Simulation summary

1. ZrTiWS7 (Pmma, no. 51): r2SCAN+rVV10 ΔE_f -1.07 eV atom⁻¹
2. V3As7 (P-3m1, no. 164): r2SCAN+rVV10 ρ_calc 6.32 g/cm3, cohesive energy per atom 3.83 eV atom⁻¹, total density of states (TDOS) at E_F 0.42 per eV per atom
3. Ca2OSe (R-3m, no. 166): DFT-r2SCAN calculated E_g^dir 2.77 eV
4. NbCrCo2 (P3m1, no. 156): DFT-r2SCAN ΔE_f 0.03 eV atom⁻¹
5. Fe2Al2Si3 (P-1, no. 2): DFT-r2SCAN cell volume per atom 12.7 Å3/atom
6. Ti3Mn4Al (P4/mmm, no. 123), double counting: fixed, bands: r2scan, kelvin: 600: r2SCAN+DMFT at 600 K with a fixed double counting, paramagnetic charge gap of the paramagnetic DMFT solution 0.0 eV, largest persistent on-site moment along one axis in the paramagnetic DMFT solution 1.00 μ_B, highest DMFT-calculated instantaneous local moment along the quantization axis 2.14 μ_B
7. HfMo3O6 (C2/m, no. 12): DFT-r2SCAN cell volume per atom 12.8 Å3/atom
8. CuFe2O2F4 (P4_2/mnm, no. 136), (103)-oriented surface: r2SCAN+rVV10 specific surface energy 0.98 J m⁻²
9. ScNiZn3Bi4 (Pm): r2SCAN+rVV10 ΔE_f -0.21 eV atom⁻¹
10. FeIrPt2 (I4/mmm, no. 139): DFT-r2SCAN magnetic moment 1.24 μB per atom
11. HfTcO4 (P2/c, no. 13): DFT-HSE06 calculated E_g 3.27 eV
12. KMgCoFe3O8 (P3, no. 143): DFT-HSE06 magnetic moment 1.43 μB per atom
13. D023 Pd3Tl: DFT-r2SCAN ρ_calc 13.15 g/cm3, decomposition energy (negative if stable) -30 meV/atom, cohesive energy per atom 3.84 eV atom⁻¹, total density of states (TDOS) at E_F 0.20 per eV per atom
14. YPtAuZn (F-43m, no. 216), (311)-oriented surface: r2SCAN+rVV10 specific surface energy 1.24 J m⁻²
15. YNbO3 (Pbcm): DFT-r2SCAN cell volume per atom 12.6 Å3/atom
16. Li2Pt5Al (Pbam, no. 55), (031)-oriented surface: DFT-r2SCAN specific surface energy 1.66 J m⁻²